Simulation summary

Formula	Symmetry	Case	Functional	Remark	Result
NpO2F2	R-3m	+3% uniaxial strain along [11-20]	MACE-MPA-0+D3(BJ) (machine-learned potential)	-	atomic volume 15.6 Å³ per atom
Cu2C3S3	P-1	at 3 GPa	DFT-PBEsol	-	atomic volume 13.6 Å³ per atom
Sr₃MoO₆	C2/m	at 20 GPa	PBEsol+U	-	50th-percentile optical transition energy 7.948 eV
Ba₃BiAs₄	Immm	+2.25% uniaxial strain along [001]	DFT-HSE06	-	elastic strain energy 2.458 meV per atom; applied uniaxial stress (σ > 0 for tension) 1.072 GPa
TiNi₃Ge₂	P6₃/mmc	-	SevenNet-0 (machine-learned potential)	without LO-TO splitting	highest phonon wavenumber at q = 0 (without LO–TO splitting) 235 cm^-1
LuS2	P21/c	-	r2SCANh	-	theoretical band gap Eg 1.27 eV
HfP₂O₆F₂	P-3m1	-	vdW-DF-C09	-	average electron effective mass 0.90 m_e
Ag3CuBr8	R-3m	at 1 GPa	DFT-PBEsol	-	theoretical band gap Eg 0.00 eV
SrPtP₆	C2/m	-	DFT-r2SCAN	-	K0 52 GPa
α-PbO2-type MgH₂	-	-	PBEsol+SOC	-	hole conductivity effective mass (directional harmonic mean) 1.080 m_e
CrV₂Te₄	Cm	-	DFT-PBEsol	-	density of states N(E) averaged over approximately EF ± 0.2 eV 0.671 states/eV per atom; spin polarization around the Fermi energy 11.81 %; maximum local spin moment 2.722 μB
Zr2Ti2Fe2As3	Ima2	-	r2SCAN+rVV10	doubtful: it includes the strain energy of another functional's geometry	E − E(Amm2 ordering) 49.64 meV per atom